First-principles data

A (100) slab of CaMgIn (P4/nmm, No. 129) (13.4 Å thick film) was studied in r²SCAN+SOC (remark: doubtful), where its density of states N(E) averaged over approximately EF ± 0.2 eV equals 0.475 states/eV per atom.

A V(O)× center (site 2 of 3) in LiSc2RuO6 (P21/c, No. 14) (40-atom cell, chemical potentials of the pure elements) was studied in DFT (PBEsol) (remark: not the ground state), where its defect formation enthalpy ΔHf equals 3.5 eV.

The (001) surface of NiCr2S4 (C2/m) (5.1 Å film) was studied in DFT (PBEsol), where its workfunction equals 5.4 eV.

A (101) slab of Y4Ag (I4/mmm, No. 139) (3.5 Å thick film) was studied in SOGGA, where its density of states N(E) averaged over approximately EF ± 0.2 eV equals 2.231 states/eV per atom.

A (11-20) slab of Al4PAsSb2 (P3m1, No. 156) (6.2 Å thick film) was studied in HISS, where its computed energy gap equals 1.5 eV.

BaReF6 (R-3m, No. 166) was studied in SevenNet-0 (machine-learned potential), where its heat of formation equals -2.7 eV per atom.

Within DFT (PBEsol), a V(Sn)× center in Zr2SnSiTe2 (P-4m2, No. 115) (24-atom cell, chemical potentials of the pure elements) is found to have a defect formation enthalpy ΔHf of 2.1 eV.

Within SevenNet-0 (machine-learned potential), LaNi2Pt2Ga6 (Amm2, No. 38) is found to have a transverse acoustic velocity vT in polycrystalline form of 1.516 km/s and a Debye temperature from elastic constants of 200.6 K.

A V(Li)× center (12-fold site) in Li10N3Br (P-6m2, No. 187) (28-atom supercell) was studied in optB88-vdW+SOC, where its total magnetization of the cell equals 1 μ_B, its maximum site-projected spin moment equals 0.301 μ_B and its magnitude of the largest atomic orbital magnetic moment equals 0.001 μ_B.

Within vdW-DF-cx, a (111) slab of L12 PuPd3 (Pm-3m, No. 221) (9.3 Å thick film) is found to have a density of states N(E) averaged over approximately EF ± 0.2 eV of 5.939 states/eV per atom.

A (010) slab of Rh2CuAl8 (C2/m, No. 12) (13.6 Å thick film) was studied in HISS, where its density of states N(E) averaged over approximately EF ± 0.2 eV equals 0.210 states/eV per atom.

Within PET-OMat-S+D3(BJ) (machine-learned potential), HfTiSnS6 (Cm, No. 8) is found to have an average volume per atom of 21 Å³ per atom.

ZnAlAsS (R3m) was studied in DFT (PBEsol), where its Debye temperature from elastic constants equals 368.1 K.

Within MACE-MPA-0+D3(BJ) (machine-learned potential), BaSrSO (I-4m2, No. 119) is found to have an average volume per atom of 25 Å³ per atom.

The (11-20) surface of Ti4BiN2S (P-6m2) (4.8 Å film) was studied in PET-OMAD-S (machine-learned potential), where its specific surface energy equals 1.5 J/m².

Within HSE06 hybrid DFT, a (110) slab of Ta3TiVC5 (I4mm, No. 107) (4.4 Å thick film) is found to have a computed energy gap of 0.0 eV.